Simulation summary

When the neutral S vacancy (site 4 of 4) in Cu4MnSi2S7 in No. 1 (28-atom host supercell) is calculated with AM05, the calculated maximum bandgap in the neighbourhood of the Fermi energy is 0.724 eV and the calculated HOMO-LUMO gap is 0.724 eV. When the ordered CdSe0.5Te0.5(010) surface in No. 8 (11.1 Å thick film) is calculated with HSE06, the avg. NN distance rNN is 2.673 Å, the vertical distance between the film's topmost and bottommost nuclei is 9.596 Å and the smallest interatomic separation is 2.572 Å.